{"formula": "NbW3Mo3", "sg": "R3m", "case": "neutral Nb vacancy, 28-atom cell", "xc": "PBEsol", "mean radial displacement of the defect's first coordination shell (positive outward) [Å]": -0.027, "maximum atomic displacement in the host lattice [Å]": 0.035}
{"formula": "cubic AgMoRb2Cl6", "sg": "#225", "case": "neutral vacant rubidium site (VRb), 30-atom cell", "xc": "PBEsol", "mean radial displacement of the defect's first coordination shell (positive outward) [Å]": 0.071, "maximum atomic displacement in the host lattice [Å]": 0.123}